B2 ZrRu (space group Pm-3m, #221), -1.5% biaxial strain parallel to (001) by DFT (PBEsol) → electronic DOS in a window of about ±0.2 eV centered on the Fermi energy 0.308 states/eV per atom, Drude ħω_p (rms average over x, y and z) 5.109 eV, Drude plasma frequency for light polarized in the basal plane 5.191 eV, unscreened plasma frequency along c 4.939 eV, ρ0λ averaged over transport directions 15.32 10⁻¹⁶ Ω m², ρ0λ within the basal plane 14.86 10⁻¹⁶ Ω m²
ordered Na0.5Li0.5Cl (space group P4/mmm, #123) by DFT (PBEsol) → volumetric mass density 2.158 g/cm3, mean nearest-neighbour distance 2.686 angstrom, avg. distance from Li to its 6 NNs 2.687 angstrom, avg. distance from Na to its 6 NNs 2.687 angstrom